Simulation summary

Compound & System & Functional & Remark & Result \\
\hline
GaMe3 adsorbed on hydroxylated wurtzite ZnO(10-10), with 3.0 terminal OH, 3.0 bridging OH and 3.0 H2O per nm² & coverage 0.75 per nm², intact & RPBE-D3//r2SCAN+rVV10 & not checked against measurements; a bond of the surface opens & ΔE_ads (negative means binding) -0.93 eV \\
GaAs(110) fully covered by OH on the top Ga sites and H on the top As sites, one per site & reaction O-H* + HfCl4 → O-HfCl3* + HCl (first ligand exchange), in-plane supercell area 1.35 nm² & r2SCAN+rVV10 & - & TS distance between the H and Cl atoms that become bonded 1.43 Å; TS distance between the Hf and O atoms that become bonded 1.98 Å; transition-state interatomic distance of the O–H bond broken in the reaction 1.40 Å; transition-state interatomic distance of the Hf–Cl bond broken in the reaction 3.42 Å; lower bound on the imaginary vibrational wavenumber of the transition state 176 1/cm \\